Calculated properties

Co1 Ge2 Ni1 Pd2 [#115]; SevenNet-l3i5 (machine-learned potential); ΔE_mix vs. P4/nmm PdNiGe and P4/nmm PdCoGe -11.27 meV per atom